Within r²SCAN, Al on Si's site near the interface of SiO2 on Si0.75Ge0.25(001) strained to Si (1.3 Å into the amorphous SiO2 from interface 1, at a site bonded to 4 O) (remark: one site in one model; shallow levels aren't counted) is found to have a stable charge across the gap of Si0.75Ge0.25 of -1 e.